SiMe3(NHSiMe3) adsorbed on Si(100)-(2×1), with one F on each dimer atom (coverage 0.85 per nm², intact) was studied in RPBE-D3//r2SCAN+rVV10 (remark: not checked against measurements), where its adsorption energy, defined as E(adsorbate/surface) − E(surface) − E(free adsorbate) equals -0.40 eV.

cyclo[C(CH$_{2}$CH$_{3}$)(SiCl$_{2}$)CHCHCHCH]* + * → cyclo[C(CH$_{2}$CH$_{3}$)(SiCl)CHCHCHCH]* + Cl* on Ni/Si-terminated NiSi(010), Miller indices referred to axes with b < a < c was studied in harmonic transition-state theory on optB88-vdW//rev-vdW-DF2 (remark: the same calculation in rev-vdW-DF2 missed its lab check on barriers; the saddle has no imaginary mode on a rigid slab), where its log10 k$_{fwd}$ (s⁻¹) at 200 °C equals 9.0, its log10 k$_{fwd}$ (s⁻¹) at 300 °C equals 9.6, its log10 k$_{fwd}$ (s⁻¹) at 400 °C equals 10.1 and its log10(k$_{rev}$/s⁻¹) at 300 °C, per site at unit coverages equals 8.2.